Calculated properties

HSE06 predicts that the Arᵢ defect in romarchite (SnO) has a distance from the Ar atom to its nearest neighbour, Sn (charge 0) of 2.72 Å.